Task: estimate the PBEsol on r²SCAN geometries result for substitutional Ca on the Mo site at the maximum of the generalized stacking fault energy (GSFE) curve for 1/2[111̄] slip on the (112) plane in cubic Mo (Im3̄m, no. 229) (remark: not checked against measurements; the reference site may not be converged).
Answer: segregation energy at the site closest to the fault plane (negative = bound) -0.838 eV

Q: What does r2SCAN give for Sn_N at the (0001) extrinsic stacking fault in hexagonal GaN (P6₃mc, no. 186) (defect charge of -1) (remark: not checked against measurements)?
A: The dopant segregation energy at the site closest to the fault plane, taken from the side of the polar fault with the lower dopant energy, negative values meaning segregation is favored is -0.039 eV.

Task: estimate the PBEsol on r²SCAN geometries result for Nb on W's site at the top of the slip by 1/2[1-11] on (110) in W (Im-3m) (remark: not checked against measurements).
Answer: segregation energy at the site closest to the fault plane (negative = bound) -0.019 eV

Q: What does HSE06 on r²SCAN geometries give for substitutional Cd solute on the Zn site at the (0001) growth fault (I1) in hexagonal ZnO (P6₃mc, no. 186) (defect charge of 0) (remark: not checked against measurements)?
A: The segregation energy at the site closest to the fault plane (negative = bound) is -0.025 eV.

Q: What does RPBE on r²SCAN geometries give for Cl on Cu's site at the extrinsic stacking fault on (111) in Cu (Fm-3m) (remark: not checked against measurements)?
A: The segregation energy at the site closest to the fault plane (negative = bound) is -0.116 eV.

Task: estimate the RPBE on r²SCAN geometries result for substitutional S on the Si site at a stacking fault on the (110) plane in tetragonal WSi₂ (I4/mmm, no. 139) (rigid-body shift (1/4)[11̄1]) (remark: not checked against measurements).
Answer: segregation energy at the site closest to the fault plane (negative = bound) 0.338 eV and segregation energy at the lowest-energy site near the fault (negative = bound) 0.014 eV

Q: What does RPBE on r²SCAN geometries give for yttrium on a ruthenium site at an I2-type (0001) stacking fault in hexagonal Ru (P6₃/mmc, no. 194) (remark: not checked against measurements; the reference site may not be converged)?
A: The segregation energy at the site closest to the fault plane (negative = bound) is -0.934 eV.

Task: estimate the PBEsol on rescaled r²SCAN geometries (VASP) result for helium interstitial at an intrinsic-type stacking fault with (111) fault plane in cubic AlP (F4̄3m, no. 216) (defect charge of 0) (remark: not checked against measurements).
Answer: segregation energy at the lowest-energy site in the fault (negative = bound) -0.188 eV